Q: What does r²SCAN+rVV10 give for the (110) surface of cubic cadmium selenide in F-43m, No. 216?
A: The electron affinity (semilocal DFT) is 4.86 eV and the ionisation energy I at the semilocal level is 5.94 eV.
When CdSe (hexagonal, P63mc) is measured, the electron affinity is 4.95 eV. When CdSe (wurtzite, P63mc) is measured, the ionisation energy is 6.62 eV ((110) face, photothreshold).

Task: estimate the r²SCAN+rVV10 result for the (110) surface of CsCl-type CsI in Pm-3m.
Answer: electron affinity (semilocal DFT) 0.93 eV and ionisation energy I at the semilocal level 5.45 eV
As measured, CsI (Pm-3m) has an electron affinity of 0.1 eV and an ionisation energy of 6.4 eV (photoemission threshold).